alpha-Ca, ε_biax = +2% in the (111) plane, all other strains zero | PBE (remark: doubtful) | basal-plane Drude plasma energy ħω_p 4.789 eV
Cd1 Ti2 [I4/mmm, #139], +0.8% isotropic strain within the (001) plane | PBEsol (remark: doubtful) | basal-plane Drude plasma energy ħω_p 3.299 eV